First-principles data

## a single In adatom on W(211)
DFT-PBEsol results
remark: the same calculation in r2SCAN+rVV10 missed its lab check on metal adatoms
ΔE_ads from the free atom (negative = exothermic): -4.019 eV

## gas-phase dissociative ionization e⁻ + Si(NMe2)3(OMe) → Si(NMe2)2(OMe) + NMe2⁺ (rearranged) + 2 e⁻
ωB97M-V//ωB97X-D3(BJ) results
remark: not checked against measurements
thermochemical threshold E_th(0 K): 10.13 eV